{"compound": "SiTi3", "space_group": "Pm-3n", "method": "DFT-LDA", "density of states within about 0.2 eV of the Fermi level [states/eV per atom]": 1.433}
{"compound": "AsCu4Pd", "space_group": "F-43m", "method": "WC", "density of states within about 0.2 eV of the Fermi level [states/eV per atom]": 0.426}
{"compound": "AlSnTi4", "space_group": "C2/m", "method": "rev-vdW-DF2", "density of states within about 0.2 eV of the Fermi level [states/eV per atom]": 0.807}
{"compound": "Al2Co2Si", "space_group": "P-3m1", "system": "+2% strain applied along the [0001] axis", "method": "HSE", "density of states within about 0.2 eV of the Fermi level [states/eV per atom]": 0.417, "energy relative to the unstrained cell [meV/atom]": 3.520, "uniaxial stress, positive in tension [GPa]": 4.654}
{"compound": "Ge3Mn2S2Se3", "space_group": "R3m", "system": "under 0.5 GPa pressure", "method": "GGA-PBEsol", "density of states within about 0.2 eV of the Fermi level [states/eV per atom]": 0.241, "spin polarisation near the Fermi level [%]": 29.29, "largest spin moment on one atom [μB]": 4.263}
{"compound": "Ta2NbWS6", "space_group": "R3", "method": "r²SCAN", "density of states within about 0.2 eV of the Fermi level [states/eV per atom]": 0.585, "elastic constant C11 [GPa]": 88.58, "elastic constant C12 [GPa]": 205.9, "elastic constant C13 [GPa]": 139.0, "elastic constant C33 [GPa]": 239.4, "elastic constant C44 [GPa]": 113.6}
{"compound": "SSeTe4Zr3", "space_group": "P3m1", "method": "rev-vdW-DF2", "density of states within about 0.2 eV of the Fermi level [states/eV per atom]": 0.251}
{"compound": "BaCuPt", "space_group": "P-6m2", "method": "MGGAC", "density of states within about 0.2 eV of the Fermi level [states/eV per atom]": 0.364, "mean Fermi velocity [10⁵ m/s]": 6.474}
{"compound": "GeRu2SiY", "space_group": "I4mm", "method": "r2SCAN+SOC", "remark": "doubtful: the average over energy may be far from the value at the Fermi level itself, and can even change the other way", "density of states within about 0.2 eV of the Fermi level [states/eV per atom]": 0.467}
{"compound": "C3Ge5", "space_group": "Cm", "system": "biaxial ε∥ = +1%, (001) plane", "method": "optB88-vdW", "density of states within about 0.2 eV of the Fermi level [states/eV per atom]": 0.101}
{"compound": "Fe5Ir", "space_group": "C2/m", "method": "mBEEF", "density of states within about 0.2 eV of the Fermi level [states/eV per atom]": 0.578, "spin polarisation near the Fermi level [%]": -9.69, "largest spin moment on one atom [μB]": 2.845}
{"compound": "InGeBi", "space_group": "Cm", "method": "GGA-PBEsol", "density of states within about 0.2 eV of the Fermi level [states/eV per atom]": 0.539, "mean Fermi velocity [10⁵ m/s]": 10.06}
{"compound": "GaInTi2Zn2", "space_group": "P-6m2", "method": "SCAN", "density of states within about 0.2 eV of the Fermi level [states/eV per atom]": 0.296}
{"compound": "Ni3Ta", "space_group": "Pmmn", "method": "r²SCAN", "density of states within about 0.2 eV of the Fermi level [states/eV per atom]": 0.589}
{"compound": "AgCaGa3", "space_group": "I-4m2", "method": "vdW-DF3-opt1", "density of states within about 0.2 eV of the Fermi level [states/eV per atom]": 0.348}
{"compound": "PtTa", "space_group": "Pmma", "system": "-2% strain applied along the [001] axis", "method": "DFT-LDA", "density of states within about 0.2 eV of the Fermi level [states/eV per atom]": 0.809, "mean Fermi velocity [10⁵ m/s]": 3.986}
{"compound": "ordered YTe0.5Se0.5", "space_group": "P4mm", "system": "cell parameters taken from In2TeSe", "method": "DFT-LDA", "density of states within about 0.2 eV of the Fermi level [states/eV per atom]": 0.605, "mean Fermi velocity [10⁵ m/s]": 5.338}
{"compound": "Ru2AlSi", "space_group": "Fm-3m", "system": "+0.5% uniaxial strain along [110]", "method": "HSE", "density of states within about 0.2 eV of the Fermi level [states/eV per atom]": 0.216, "mean Fermi velocity [10⁵ m/s]": 10.46, "energy relative to the unstrained cell [meV/atom]": 0.270, "uniaxial stress, positive in tension [GPa]": 1.522}
{"compound": "Li7Ni", "space_group": "Fm-3m", "method": "r²SCAN", "density of states within about 0.2 eV of the Fermi level [states/eV per atom]": 0.404}
{"compound": "Au2HfSc", "space_group": "I4/mmm", "system": "cell parameters taken from ScHfIr2", "method": "HSE", "density of states within about 0.2 eV of the Fermi level [states/eV per atom]": 0.652, "mean Fermi velocity [10⁵ m/s]": 5.580}
{"compound": "Mg2Te3Zn", "space_group": "P-3m1", "method": "r²SCAN", "density of states within about 0.2 eV of the Fermi level [states/eV per atom]": 0.118}
{"compound": "CuPt2Y2", "space_group": "Immm", "method": "GGA-PBEsol", "remark": "doubtful: the average over energy may be far from the value at the Fermi level itself, and can even change the other way", "density of states within about 0.2 eV of the Fermi level [states/eV per atom]": 0.554}
{"compound": "V", "space_group": "Im-3m", "system": "+0.75% uniaxial strain along [111]", "method": "GGA-PBEsol", "remark": "doubtful: the average over energy may be far from the value at the Fermi level itself, and can even change the other way", "density of states within about 0.2 eV of the Fermi level [states/eV per atom]": 1.740}
{"compound": "ZnRh2", "space_group": "Fd-3m", "method": "vdW-DF-cx", "density of states within about 0.2 eV of the Fermi level [states/eV per atom]": 1.122}
{"compound": "AgCaSi2Zn", "space_group": "I-4m2", "system": "biaxial ε∥ = -1.5%, (001) plane", "method": "DFT-LDA", "density of states within about 0.2 eV of the Fermi level [states/eV per atom]": 0.189, "energy relative to the unstrained cell [meV/atom]": 4.162, "mean in-plane stress, positive in tension [GPa]": -2.490}
{"compound": "ordered Sn0.5Ge0.5", "space_group": "P6_3mc", "system": "+1% strain applied along the [0001] axis", "method": "HSE", "density of states within about 0.2 eV of the Fermi level [states/eV per atom]": 0.007}
{"compound": "CuAl2-type NiZr2", "system": "+0.75% strain applied along the [110] axis", "method": "LAK", "density of states within about 0.2 eV of the Fermi level [states/eV per atom]": 0.879}
{"compound": "RuTa", "space_group": "Pnma", "method": "DFT-LDA", "density of states within about 0.2 eV of the Fermi level [states/eV per atom]": 0.824}
{"compound": "CoO2Pd delafossite", "method": "AM05", "density of states within about 0.2 eV of the Fermi level [states/eV per atom]": 0.186, "mean Fermi velocity [10⁵ m/s]": 4.596}
{"compound": "Nb2Se", "space_group": "P4/nmm", "method": "r2SCAN+rVV10", "density of states within about 0.2 eV of the Fermi level [states/eV per atom]": 0.563}
{"compound": "TaMn4Ru", "space_group": "F-43m", "system": "+2% biaxial strain in the (111) plane", "method": "BEEF-vdW", "density of states within about 0.2 eV of the Fermi level [states/eV per atom]": 1.103, "energy relative to the unstrained cell [meV/atom]": 14.06, "mean in-plane stress, positive in tension [GPa]": 8.935}
{"compound": "LaSiTa", "space_group": "P4/nmm", "system": "cell parameters taken from LaZrSi", "method": "optB86b-vdW", "density of states within about 0.2 eV of the Fermi level [states/eV per atom]": 0.900}